Computed values

## B-Ta2O5, Cl_O, Wyckoff position 4e, coordinated by 2 Ta at 1.91 Å on average
HSE06 hybrid DFT results
remark: a further charge may be stable; this method missed its lab check
most positive stable charge state: 1 e
lowest thermodynamically stable charge state: 0.00 e